First-principles data

With DFT-r2SCAN, we obtain for Zr3Bi2N2 (P-3m1, #164) a formation enthalpy of -1.18 eV atom⁻¹.
Calculations on In3SbSe3 (Pm) with r2SCAN+rVV10 yield a modulus of rigidity (G) of 13 GPa and an elastic modulus of 34 GPa.
With r2SCAN+rVV10, we obtain for TiSb2O6(OH)2 (C2/m, #12) a density of 5.29 g/cc, an energy relative to the most stable decomposition products of 49 meV atom⁻¹ and a cohesive energy Ec of 4.70 eV atom⁻¹.
With r2SCAN+U, we obtain for a V_O^{×} center in Rb6MnW2O12 (C2/m, #12) a change in total cell magnetization due to one vacancy of 2 μB.
Calculations on Ni2RhSb2Te2 (P-3m1) with DFT-r2SCAN yield a net magnetization of 0.00 μ_B/atom.
Calculations on a (100)-oriented ordered AlSb0.5As0.5 surface (Pmn2_1, #31) with DFT-r2SCAN yield a surface formation energy of 0.59 J/m².
With DFT-r2SCAN, we obtain for Li2Nb3O6 (P-31m, #162) an atomic volume of 10.6 Å³/atom.
With DFT-r2SCAN, we obtain for Bi4UNb10TcO36 (P-1, #2) a modulus of rigidity (G) of 66 GPa and an elastic modulus of 157 GPa.
Calculations on a (001)-oriented Y2NiAg2 surface (I4/mmm, #139) with learned potential, on a structure that it relaxed and DFT didn't yield a hydrogen adsorption energy predicted by a machine-learning interatomic potential on a structure optimised by the potential rather than by DFT of -0.13 eV, a CO adsorption energy from a machine learning potential (structure relaxed with that potential, not DFT) of -0.24 eV and an E_ads(H) − E_ads(CO) (ML potential energies and geometry, not DFT-relaxed) of 0.11 eV.
Calculations on Ba2Sc8Ni7Sb8S2 (P-4m2, #115) with DFT-PBEsol yield a net magnetization of 0.00 μ_B/atom.
With r2SCAN+D4, we obtain for Hf2(OH)2C (R-3m, #166) an atomic volume of 10.0 Å³/atom.
Calculations on P2Te3O14 (R-3m, #166) with r2SCAN+D4 yield an atomic volume of 13.6 Å³/atom.
With DFT-r2SCAN, we obtain for Hf7O13(TeO3) (P1) a theoretical band-gap energy of 3.94 eV.
Calculations on Bi13Te12Se4Cl8 (R-3m, #166) with rev-vdW-DF2 yield an atomic volume of 32.5 Å³/atom.
With HSE06+D3, we obtain for ordered Mg0.5Zn0.5Te (I-42d, #122) a theoretical band-gap energy of 2.96 eV.
Calculations on the (0001) surface of Ca3Sc8In3Se8S8 (R-3m) with r2SCAN+rVV10 yield a work function Φ of 3.68 eV.
With r2SCAN+rVV10, we obtain for Mg20Sb13 (C2/m, #12) (remark: the magnetic order is undecided) a net magnetization of 0.02 μ_B/atom.
With r2SCAN+rVV10, we obtain for a (10-13)-oriented GaSCl surface (P3m1, #156) a surface formation energy of 0.35 J/m².
Calculations on NbIr3PdAl (C2/m, #12) with DFT-r2SCAN yield a density of 15.12 g/cc, an energy relative to the most stable decomposition products of 76 meV atom⁻¹, a cohesive energy Ec of 6.63 eV atom⁻¹ and a density of states at the Fermi level of 0.33 per eV per atom.
Calculations on ZrCuGe (Pnma) with DFT-PBEsol yield a density of 7.99 g/cc, an energy relative to the most stable decomposition products of -40 meV atom⁻¹ and a density of states at the Fermi level of 0.43 per eV per atom.
Calculations on Ba2Mg8Mn3Rh6Pd6 (R-3m, #166) with r2SCAN+rVV10 (remark: the magnetic order is undecided) yield a largest atomic magnetic moment of 3.91 μB, a magnetisation μ0M of 0.13 T, a spin polarization ratio at the Fermi energy (absolute value) of 12 % and an energy gain of the FM state over the most stable alternative spin configuration of -10.7 meV per magnetic atom.
With DFT-r2SCAN, we obtain for a neutral O vacancy in PtTi15O32 (P1) a change in total cell magnetization due to one vacancy of 0.00 μB.
Calculations on the (11-1) surface of KTb2I7 (C2/m) (against: Si) with HSE06, as a correction to r2SCAN+rVV10 (remark: about 0.8 eV less on a face of like energy; 4f levels left out) yield a HSE06-calculated ionization energy (IE) of 6.12 eV and a HSE06 electron affinity of 3.23 eV.
With DFT-r2SCAN, we obtain for BaIr2B2 (I4/mmm, #139) an atomic volume of 17.8 Å³/atom.